DFT results

According to DFT (r2SCAN), trigonal Sc3Ni8Bi (#156) has a nearest neighbours (Ni–Ni) of 2.37 Å, a nearest neighbours (Sc–Ni) of 2.78 Å and a nearest neighbours (Ni–Bi) of 2.85 Å.

According to DFT (r2SCAN), monoclinic SrBiGaO5 (#15) has a hole mass (at 2° from [10−1]) of 2.0 m_e, a hole mass (at 3° from [101]) of 4.4 m_e and a hole mass (along b) of 8.9 m_e.

According to hybrid DFT (HSE06), triclinic AlTiW2O8 (#2) has a sizes of the largest moments within atomic spheres (W) of 0.77 μB.

At the r2SCAN+rVV10 level, monoclinic CuPtCl4 (#15) shows a cohesive energy with spin-orbit coupling of 3.11 eV/atom.

At the DFT (r2SCAN) level, rhombohedral Sr2Mg3Al (#166) shows a shear modulus of 21.7 GPa, a Young's modulus of 53.0 GPa, a Poisson ratio of 0.22, a density of 2.62 g/cm³, a hydrostatic bulk modulus of 31.6 GPa and a universal anisotropy index of 0.21.

At the r2SCAN+rVV10 level, tetragonal Rb2KAgO (#123) shows a hole mass (in the ab plane) of 1.1 m_e and a hole mass (along c) of 12 m_e.

According to DFT (r2SCAN), tetragonal La2Ni3ZnGe4 (#115) has a states at the Fermi level of 0.43 per eV per atom.

At the DFT (r2SCAN) level, monoclinic Li3PaPu2S6 (#12) shows a formation energy of -1.85 eV/atom.

At the r2SCAN+rVV10 level, orthorhombic Sn4Te3Se (#65) shows an elastic constant (C44) of 18.3 GPa, an elastic constant (C55) of 66.3 GPa and an elastic constant (C66) of 18.1 GPa.

According to DFT (r2SCAN), tetragonal CoPt6Zn (#123) has a formation energy of -0.26 eV/atom.

At the r2SCAN+SOC level, GeSbSe (C2/m) shows a valence spin splitting of 0.00 meV, a valence spin splitting coefficient α of 0.00 eV Å, a conduction spin splitting of 0.00 meV and a conduction spin splitting coefficient α of 0.00 eV Å.

At the r2SCAN+rVV10 level, trigonal Cs2Sn(NH2)6 (#147) shows an electrons per atom (filled shells, N 2p) of 4.4, a band centre from the valence band top (filled shells, N 2p) of -3.01 eV, an electrons per atom (filled shells, H 1s) of 0.4 and a band centre from the valence band top (filled shells, H 1s) of -5.81 eV.

At the DFT (r2SCAN) level, Tm(SO4)(OH) (P21/c) shows an electrons per atom (filled shells, Tm 5d) of 1.2, a band centre from the valence band top (filled shells, Tm 5d) of -3.77 eV, an electrons per atom (filled shells, H 1s) of 0.3, a band centre from the valence band top (filled shells, H 1s) of -5.20 eV, an electrons per atom (filled shells, S 3p) of 1.2 and a band centre from the valence band top (filled shells, S 3p) of -6.26 eV.

According to r2SCAN+rVV10, monoclinic RbAgLaBr5 (#15) has a calculated band gap of 3.62 eV.

According to r2SCAN+U+rVV10, Fe2ScI8 (C2/m) has a volume of 38.5 Å³/atom.

According to DFT (r2SCAN), orthorhombic Ba3Zn2In9 (#71) has an elastic constant (C11) of 67.4 GPa, an elastic constant (C12) of 34.6 GPa, an elastic constant (C13) of 19.9 GPa, an elastic constant (C22) of 53.9 GPa, an elastic constant (C23) of 26.5 GPa and an elastic constant (C33) of 61.1 GPa.